Computed values

Task: estimate the rev-vdW-DF2 result for cyclic C(CHCH₃)CHCHCHCHCH adsorbed on the Ru(0001) surface.
Answer: shortest C-Ru distance (adsorbate C, surface Ru) 2.16 Å and length of the longest C-C bond within the adsorbed species 1.51 Å